Computed values

crystal & functional & E_rel (start = 0) [eV] \\
\hline
Si: the Si(001) surface with 2 B and 4 H added, structure dadbec & PBEsol & -2.74 \\